First-principles data

amorphous SiO<sub>2</sub> with a surface OH density of 4.1 nm⁻², reaction (O)2Zr(NMe2)2* + H2O → (O)2Zr(NMe2)(OH)* + HNMe2 (co-reactant's ligand exchange; following O-H* + Zr(NMe2)4 → O-Zr(NMe2)3* + HNMe2 and then O-H* + O-Zr(NMe2)3* → (O)2Zr(NMe2)2* + HNMe2; the grafted Zr is bonded to two O and one OH of the surface), calculated in a cell of 1.45 square nanometers by HSE06-D3(BJ)//r2SCAN+rVV10 (remark: r2SCAN+rVV10 missed its lab check on barriers; a barrierless path may exist; one patch of a glass that a learned potential made) => energy barrier relative to the adsorbed reactants 0.38 eV, energy of the transition state with respect to the infinitely separated reactants -0.38 eV, activation barrier for the reverse reaction, starting from the adsorbed products 1.27 eV, overall activation energy (maximum energy increase from any state to any later state, including desorption) 1.13 eV
H-terminated Ge(111) (one H per surface Ge atom), etch step (*Ge)GeH2F + HF(g) + H2O(g) → *GeH + GeH2F2(g) + H2O(g) (HF breaking the last Ge-Ge back bond, with H2O as the proton's relay), computational cell spanning 1.25 nm² in the surface plane by r2SCAN+rVV10 (remark: this method missed its lab check on barriers; a higher saddle may lie on the way; the saddle covers only part of the step) => activation barrier relative to the adsorbed reactants 1.57 eV, E<sub>TS</sub> (relative to separated reactants) 0.55 eV, E<sub>a</sub>,rev (from adsorbed products) 1.10 eV